According to DFT-PBEsol, GeInO7ScSi [P1] (biaxially strained by +2.4% in the (001) plane) has a maximum first-shell In–neighbour separation r_max of 2.356 angstrom and a relative change in the (001) interplanar spacing of -2.358 %.
According to DFT (LDA), In2Si2O7 [C2/m] (+3% biaxial strain in the (100) plane) has a maximum first-shell In–neighbour separation r_max of 2.213 angstrom and a relative change in the (100) interplanar spacing of -2.861 %.
At the DFT (LDA) level, In4GaP5 [Cm] (-1.5% biaxial strain in the (010) plane) shows a maximum first-shell In–neighbour separation r_max of 2.509 angstrom and a relative change in the (010) interplanar spacing of 1.113 %.
At the DFT-PBE level, ordered InAs0.5Sb0.5 [C222] (-0.5% strain applied along the [100] axis) shows a maximum first-shell In–neighbour separation r_max of 3.168 angstrom and an average transverse strain of 0.131 %.
At the DFT-PBE level, InNbS4 [Cmmm] (under 2 GPa) shows a maximum first-shell In–neighbour separation r_max of 2.515 angstrom and a volume change of -3.285 %.
According to PBE+D3(BJ), In3SbS2Se4 [Cm] (+1.5% uniaxial strain along [100]) has a maximum first-shell In–neighbour separation r_max of 3.071 angstrom and an average transverse strain of -0.378 %.
At the DFT-PBE level, AlGa3In2N6 [Pm] (biaxially strained by -1.5% in the (001) plane) shows a maximum first-shell In–neighbour separation r_max of 2.184 angstrom and a relative change in the (001) interplanar spacing of 0.725 %.
According to DFT-r2SCAN, In3N8Sc4Y [Pm] (biaxially strained by -1.6% in the (001) plane) has a maximum first-shell In–neighbour separation r_max of 2.355 angstrom and a relative change in the (001) interplanar spacing of 0.810 %.
At the DFT-PBEsol level, ordered In0.125Al0.875N [Cm] (+0.8% strain applied along the [100] axis) shows a maximum first-shell In–neighbour separation r_max of 2.142 angstrom and an average transverse strain of -0.185 %.
At the DFT-PBEsol level, ordered Sc0.75In0.25N [C2/m] (biaxially strained by +2% in the (001) plane) shows a maximum first-shell In–neighbour separation r_max of 2.366 angstrom and a relative change in the (001) interplanar spacing of -1.230 %.
According to DFT-PBEsol, Al2AsIn2Sb3 [Pmm2] (biaxially strained by -0.8% in the (100) plane) has a maximum first-shell In–neighbour separation r_max of 2.786 angstrom and a relative change in the (100) interplanar spacing of 0.577 %.
According to DFT-r2SCAN, InGa3Sb4 [Amm2] has a maximum first-shell In–neighbour separation r_max of 2.791 angstrom.